| crystal | symmetry | theory | remark | result |
|---|---|---|---|---|
| (110) Heusler Co2ZrSn surface | #225 | RPBE | - | adsorption energy of O by RPBE -1.51 eV; adsorption energy of C by RPBE 1.09 eV; adsorption energy of C less that of O by RPBE 2.601 eV |
| (301) tetragonal intermetallic Ag8Au surface | #139 | RPBE | relaxed again to a volume 10% larger than its try's | adsorption energy of O by RPBE 2.21 eV |